First-principles data

* R3c LiNbO3(11-20)/C2/m Zn2V2O7(111) heterostructure: r2SCAN+rVV10 with HSE06 band edges valence band offset ΔE_v (positive if lower in Zn2V2O7) -0.46 eV, conduction band offset ΔE_c (positive if lower in Zn2V2O7) 1.12 eV
* Pmn21 Cu3AsS4(110)/P63mc AlN(10-10) heterostructure: r2SCAN+rVV10 with HSE06 band edges valence band offset ΔE_v (positive if lower in AlN) 1.72 eV, conduction band offset ΔE_c (positive if lower in AlN) -2.95 eV
* I-42d ZnSnAs2(110)/P-4m2 AlInP2(100) [zincblende (110)] heterostructure: r2SCAN+rVV10 with dielectric-dependent hybrid r2SCAN band edges (remark: not checked against measurements) valence band offset ΔE_v (positive if lower in AlInP2) 0.83 eV, conduction band offset ΔE_c (positive if lower in AlInP2) -0.91 eV
* I4/mmm Na2HgO2(110) on F-43m InP(110): r2SCAN+rVV10 with HSE06 band edges valence band offset ΔE_v (positive if lower in InP) -2.40 eV, conduction band offset ΔE_c (positive if lower in InP) -0.99 eV